DFT results

At the r2SCAN+rVV10 level, C6H5O7PSSn2 (P-1) shows a Sn 5s orbital occupancy per atom of 1.7, an occupied Sn 5s band centre relative to the VBM of -3.32 eV, a Sn 5p orbital occupancy per atom of 1.1, an occupied Sn 5p band centre relative to the VBM of -3.21 eV, a H 1s orbital occupancy per atom of 0.6 and an occupied H 1s band centre relative to the VBM of -5.80 eV.
At the r2SCAN level, ZnPuPO (R-3m, rhombohedral) shows a Pu 6d orbital occupancy per atom of 1.6, an occupied Pu 6d band centre relative to the VBM of -4.90 eV, a Pu 5f orbital occupancy per atom of 5.3, an occupied Pu 5f band centre relative to the VBM of -0.94 eV, a Zn 3d orbital occupancy per atom of 10 and an occupied Zn 3d band centre relative to the VBM of -7.84 eV.
At the r2SCAN+rVV10 level, C$_{12}$H$_{21}$F$_2$NO$_3$S (P2$_1$, monoclinic) shows a C 2p orbital occupancy per atom of 2.8, an occupied C 2p band centre relative to the VBM of -4.71 eV, a H 1s orbital occupancy per atom of 0.7, an occupied H 1s band centre relative to the VBM of -4.82 eV, an O 2p orbital occupancy per atom of 4.6 and an occupied O 2p band centre relative to the VBM of -3.37 eV.
According to r2SCAN, the Sc-In-Ga compound Sc$_8$InGa$_2$ (Immm, orthorhombic) has a Ga 4s orbital occupancy per atom of 1.3, an occupied Ga 4s band center relative to the Fermi level of -6.54 eV, a Ga 4p orbital occupancy per atom of 2.9 and an occupied Ga 4p band center relative to the Fermi level of -2.00 eV.
At the r2SCAN level, garnet-type Sc$_2$Sr$_3$Ge$_3$O$_{12}$ shows a Sc 3d orbital occupancy per atom of 1.2, an occupied Sc 3d band centre relative to the VBM of -2.20 eV, a Ge 4s orbital occupancy per atom of 0.5, an occupied Ge 4s band centre relative to the VBM of -6.27 eV, a Ge 4p orbital occupancy per atom of 1.0 and an occupied Ge 4p band centre relative to the VBM of -3.39 eV.
At the r2SCAN level, tetragonal diiron boride (I4/mcm, tetragonal) shows a Fe 3d orbital occupancy per atom of 6.7, an occupied Fe 3d band center relative to the Fermi level of -2.95 eV, a B 2p orbital occupancy per atom of 2.8 and an occupied B 2p band center relative to the Fermi level of -5.07 eV.
At the r2SCAN+rVV10 level, MnTl$_2$SiS$_4$ (C2/c, monoclinic) shows a Tl 6s orbital occupancy per atom of 1.9, an occupied Tl 6s band centre relative to the VBM of -4.31 eV, a Tl 6p orbital occupancy per atom of 0.9, a Mn 3d orbital occupancy per atom of 5.3, an occupied Mn 3d band centre relative to the VBM of -2.47 eV and a Si 3p orbital occupancy per atom of 2.2.
At the r2SCAN level, iron distannide (I4/mcm, tetragonal) shows a Fe 3d orbital occupancy per atom of 6.8, an occupied Fe 3d band center relative to the Fermi level of -2.61 eV, a Sn 5s orbital occupancy per atom of 1.5, an occupied Sn 5s band center relative to the Fermi level of -7.31 eV, a Sn 5p orbital occupancy per atom of 2.6 and an occupied Sn 5p band center relative to the Fermi level of -3.83 eV.
According to r2SCAN+rVV10, AgC2N2H4S (P-1) has a H 1s orbital occupancy per atom of 0.6, an occupied H 1s band centre relative to the VBM of -6.50 eV, a S 3p orbital occupancy per atom of 4.3 and an occupied S 3p band centre relative to the VBM of -3.13 eV.
According to r2SCAN, CaZr2TeO8 (Cmmm) has an O 2p orbital occupancy per atom of 5.0 and an occupied O 2p band centre relative to the VBM of -2.32 eV.
At the r2SCAN+rVV10 level, aluminum monotelluride (R-3m, rhombohedral) shows an Al 3p orbital occupancy per atom of 1.9, a Te 5s orbital occupancy per atom of 1.7, an occupied Te 5s band centre relative to the VBM of -11.64 eV, a Te 5p orbital occupancy per atom of 4.3 and an occupied Te 5p band centre relative to the VBM of -3.14 eV.
According to r2SCAN+rVV10, Tl2TcI2Br4 (C2/m) has a Tl 6s orbital occupancy per atom of 2.0, an occupied Tl 6s band centre relative to the VBM of -3.71 eV, a Tl 6p orbital occupancy per atom of 0.9, a Tc 4d orbital occupancy per atom of 5.4, an occupied Tc 4d band centre relative to the VBM of -2.76 eV and an I 5p orbital occupancy per atom of 5.1.